formula & space group & case & method & remark & electron affinity χ [eV] \\
\hline
Bi$_{2}$ScSbSe$_{6}$ & Cm, no. 8 & two-dimensional crystal, 1 layer & LDA & doubtful & 5.1 \\
AsP & - & two-dimensional crystal & PBEsol & - & 4.0 \\